Computed values

At the PBEsol on HSE06 geometries level, Al on Hf's site next to a vacancy of O in HfO2 [Pca21] (charge 0, spin 1/2, on the O site with 4 Hf at a mean 2.18 Å, about C1 symmetry, nucleus: O with 4 Hf at 2.12 to 2.22 Å, 2.21 Å from the atom with the most spin) (remark: the electron may be partly the host's own) shows an isotropic ¹⁷O HFCC of -11.3 MHz, a ¹⁷O dipolar hyperfine coupling T (A∥ = a_iso + 2T) of -3.42 MHz, a ¹⁷O quadrupolar coupling constant C_Q of -1.35 MHz and a ∫(ρ↑ − ρ↓) dV over the atom's Voronoi cell of 0.057 electrons.